Simulation summary

| formula | system | functional | shortest bond length Al-Ni [Å] | longest bond length Al-Ni [Å] | shortest bond length Al-Al [Å] | longest bond length Al-Al [Å] | bond length Al-O (to the adsorbate) [Å] |
|---|---|---|---|---|---|---|---|
| NiAl(110) (clean surface) | surface Al atom (bonded to 6 Ni and 4 Al, and to O of the adsorbate; 0.1 Å above the adsorbate-free surface's top heavy atom; one of 2 alike) beside adsorbed atomic O, surface coverage 1.08 nm⁻² | r2SCAN+rVV10 | 2.45 | 2.64 | 2.85 | 2.98 | 1.80 |